Crystal & Symmetry & System & Theory & Remark & Result \\
\hline
AgCr2S4 & C2/m & - & r2SCAN+SOC & - & magnetocrystalline anisotropy constant 0.017 MJ/m³; MAE 0.0070 meV per magnetic atom \\
Sc8CoAg2 & C2/m & - & r2SCAN+SOC & - & magnetocrystalline anisotropy constant 0.025 MJ/m³; MAE 0.036 meV per magnetic atom \\
Na2HfSi2O7 & P-1 & silicon-on-hafnium antisite (SiHf), defect formation energy minimized over growth conditions & r2SCAN with HSE06 band edges & further charges may be stable & formation energy at the VBM for charge state +1 0.36 eV; formation energy at the VBM for charge state 0 1.79 eV \\
Mg4AgAu & C2/m & 197Au Mössbauer spectrum & r2SCAN & - & quadrupole splitting ΔE_Q of Au -0.70 mm/s; EFG V_zz (Au) -5.84 ×10²¹ V/m²; Au quadrupolar asymmetry parameter η_Q 0.90 \\
melt-quenched amorphous Sb14Se64Te13S9 & - & - & r2SCAN with HSE06's shift & - & computed optical band gap (Tauc) 1.247 eV; real part of the refractive index at 1550 nm 2.992 \\
MgHg2Se3 & Imm2 & - & r2SCAN+rVV10 & - & absolute value of the nuclear quadrupole coupling constant of mercury 7.55 MHz; highest zero-field quadrupole resonance frequency of the Hg nuclei 3.96 MHz \\
BiTeBr/PtSe2 vdW heterojunction & - & - & r2SCAN+rVV10 & - & potential step due to the interface dipole -0.002 eV \\
BiS2 & P21 & - & r2SCAN+SOC & The undoped crystal's own electrons and holes change the coefficient by 10 μV/K or more up to 10¹⁸ per cm³ at 600 K and up to 10¹⁹ at 900 K, and the second set's often at heavier doping and lower temperature too. Those values, of which some even have their sign reversed, hang on the gap, and on giving electrons and holes the same relaxation time. r2SCAN usually makes a gap too narrow. HSE06 gives these bands a gap of 0.96 eV & number density of carriers of each sign without doping at 300 K 3.3e+13 per cm³ \\
monoclinic ZrO2 & P21/c & interstitial K, in the growth that favours it most & r2SCAN with HSE06 band edges & further charges may be stable & formation energy at the VBM for charge state +1 1.13 eV; formation energy at the VBM for charge state 0 5.63 eV \\
LiAlO2(100) (γ-LiAlO2 structure) covered by Nb(110) & - & - & r2SCAN+rVV10 & this method failed a lab check: a work of adhesion's change between two substrates & work of interfacial separation per unit area 1.53 J m-2; W_adh (upper limit 2 × metal surface energy) 1.53 J m-2; Young contact angle θ_Y 112 ° \\
FeRh4ZnGa2 & P4/mmm & - & r2SCAN+SOC & - & orbital moment μ_L of Fe for spins parallel to the c axis 0.057 μ_B; orbital moment μ_L of Rh for spins parallel to the c axis 0.014 μ_B; orbital moment of Fe for a-axis magnetisation 0.054 μ_B; orbital moment of Rh for a-axis magnetisation 0.014 μ_B \\
BaPd2AuP & P4/nmm & - & r2SCAN & - & absolute value of the nuclear quadrupole coupling constant of gold 389 MHz; highest zero-field quadrupole resonance frequency of the Au nuclei 194 MHz \\
Sr6SnO8 & Fm-3m & nitrogen-for-oxygen substitution (NO), Wyckoff 24e, fractional coordinates (0.21, 0, 0), defect formation energy minimized over allowed chemical potentials & r2SCAN with HSE06 band edges & further charges may be stable & formation energy at the VBM for charge state +3 -0.95 eV \\
KErS2(10-11)/Bi2Te2S(0001) interface & - & - & r2SCAN+rVV10 with HSE06 band edges & 4f levels left out; this method missed its lab check & valence band offset E_v(KErS2) − E_v(Bi2Te2S) -0.19 eV; conduction band offset E_c(KErS2) − E_c(Bi2Te2S) 2.87 eV \\
AgBiGeTe3 & P21/m & - & r2SCAN+rVV10 & - & EFG V_zz (Ge) -1.09 ×10²¹ V/m²; Ge quadrupolar asymmetry parameter η_Q 0.13; absolute value of the nuclear quadrupole coupling constant of germanium 5.16 MHz; highest zero-field quadrupole resonance frequency of the Ge nuclei 0.860 MHz \\
TiSnO3 & P2_1/m & titanium interstitial (Ti_i), defect formation energy minimized over growth conditions & r2SCAN+rVV10 with HSE06 band edges & further charges may be stable & formation energy at the VBM for charge state +4 -2.26 eV; formation energy at the VBM for charge state +3 -0.99 eV; formation energy at the VBM for charge state +2 0.74 eV \\